K2Zn3O4 [C2/c] by an optimally tuned hybrid (PBE-based) => optimally tuned short-range exact-exchange fraction 26.3 %, spread of the Wannier function used for tuning 1.07 Å²
α-PbO2-type germanium(IV) oxide by an optimally tuned hybrid (PBE-based) => optimally tuned short-range exact-exchange fraction 26.5 %, spread of the Wannier function used for tuning 0.80 Å²
SbB4As3O16 [P-4] by an optimally tuned hybrid (PBE-based) => optimally tuned short-range exact-exchange fraction 30.2 %, spread of the Wannier function used for tuning 1.52 Å²
Ge2TeI2 [R-3m] by an optimally tuned hybrid (PBE-based) => optimally tuned short-range exact-exchange fraction 20.4 %, spread of the Wannier function used for tuning 5.88 Å²
RbPaO3 [Pm-3m] by an optimally tuned hybrid (PBE-based) => optimally tuned short-range exact-exchange fraction 23.2 %, spread of the Wannier function used for tuning 1.34 Å²
Sr5(AsO4)3F [P63/m] by an optimally tuned hybrid (PBE-based) => optimally tuned short-range exact-exchange fraction 30.9 %, spread of the Wannier function used for tuning 1.91 Å²
Ba4Be3SiO6N2 [C2/m] by an optimally tuned hybrid (PBE-based) => optimally tuned short-range exact-exchange fraction 23.3 %, spread of the Wannier function used for tuning 2.20 Å²
Zn2H2O [I-4m2] by an optimally tuned hybrid (PBE-based) => optimally tuned short-range exact-exchange fraction 25.9 %, spread of the Wannier function used for tuning 0.98 Å²
ordered Ga0.5Al0.5N [P3m1] by an optimally tuned hybrid (PBE-based) => optimally tuned short-range exact-exchange fraction 28.3 %, spread of the Wannier function used for tuning 1.32 Å²
ordered Mg0.5Zn0.5Al2O4 [R-3m] by an optimally tuned hybrid (PBE-based) => optimally tuned short-range exact-exchange fraction 37.1 %, spread of the Wannier function used for tuning 0.83 Å²
LiCu3ZnSi2S7 [Cc] by an optimally tuned hybrid (PBE-based) => optimally tuned short-range exact-exchange fraction 26.9 %, spread of the Wannier function used for tuning 0.65 Å²
ordered Ga0.5Al0.5Te [Cm] by an optimally tuned hybrid (PBE-based) => optimally tuned short-range exact-exchange fraction 28.8 %, spread of the Wannier function used for tuning 3.49 Å²
SrCuSbS3 [Pmn21] by an optimally tuned hybrid (PBE-based) => optimally tuned short-range exact-exchange fraction 28.5 %, spread of the Wannier function used for tuning 2.24 Å²
ordered ZnTe0.5S0.5 [I-42d] by an optimally tuned hybrid (PBE-based) => optimally tuned short-range exact-exchange fraction 33.7 %, spread of the Wannier function used for tuning 3.60 Å²
YAgO2 [R-3m] by an optimally tuned hybrid (PBE-based) => optimally tuned short-range exact-exchange fraction 24.8 %, spread of the Wannier function used for tuning 1.16 Å²
magnesium thioindate (MgIn2S4) [Imma] by an optimally tuned hybrid (PBE-based) => optimally tuned short-range exact-exchange fraction 30.4 %, spread of the Wannier function used for tuning 1.96 Å²
NaCa3AlAs2Se2 [P21/c] by an optimally tuned hybrid (PBE-based) => optimally tuned short-range exact-exchange fraction 31.9 %, spread of the Wannier function used for tuning 3.04 Å²
Li3Y7Ge2S8 [P1] by an optimally tuned hybrid (PBE-based) => optimally tuned short-range exact-exchange fraction 18.0 %, spread of the Wannier function used for tuning 8.70 Å²
NiAs-type magnesium selenide by an optimally tuned hybrid (PBE-based) => optimally tuned short-range exact-exchange fraction 37.5 %, spread of the Wannier function used for tuning 2.25 Å²
HfTeO5 [P-1] by an optimally tuned hybrid (PBE-based) => optimally tuned short-range exact-exchange fraction 26.9 %, spread of the Wannier function used for tuning 0.94 Å²
K3BiSe3 [P213] by an optimally tuned hybrid (PBE-based) => optimally tuned short-range exact-exchange fraction 33.1 %, spread of the Wannier function used for tuning 2.35 Å²
BeSiAs2 [Pmc21] by an optimally tuned hybrid (PBE-based) => optimally tuned short-range exact-exchange fraction 27.3 %, spread of the Wannier function used for tuning 3.06 Å²
K12(AsO5)(AsO4)3 [P1] by an optimally tuned hybrid (PBE-based) => optimally tuned short-range exact-exchange fraction 36.3 %, spread of the Wannier function used for tuning 1.47 Å²
Cu2MgSiSe3S [Cm] by an optimally tuned hybrid (PBE-based) => optimally tuned short-range exact-exchange fraction 26.0 %, spread of the Wannier function used for tuning 3.60 Å²